Simulation summary

When ZnN6 (C2) (-0.8% biaxial strain in the (001) plane) is calculated with HSE06, the calculated band gap is 4.94 eV.
We ran PBEsol on Ag2 Sb1 Sn1 (R3m, #160) and found that its formation energy from the elements is 0.09 eV atom⁻¹.